- NaZnSb (sodium zinc antimonide) (P4/nmm): r²SCAN+rVV10 bulk modulus K 36 GPa